First-principles data

With PBEsol, we obtain for the ordered W0.6Mo0.4 (110) surface (C2/m, no. 12) (4.2 Å film) a surface formation energy of 3.48 J m⁻².
Calculations on the B1 scandium nitride (110) surface (7.9 Å film) with LDA yield an electronic DOS in a window of about ±0.2 eV centered on the Fermi energy of 0.139 states/eV per atom.
With PBEsol, we obtain for a substitutional Zr impurity at the Lu site (ZrLu) (next to 6 S) in LuSF (R-3m, no. 166) (25% Zr) (remark: doubtful) a total spin moment per cell of 0.265 μ_B and a maximum site-projected spin moment of 0.146 μ_B.
Calculations on a nanosheet of VSn2S6 (C2/m, no. 12) (2 layers) with PBE+D3(BJ) yield a cleaving energy of 0.36 J m⁻².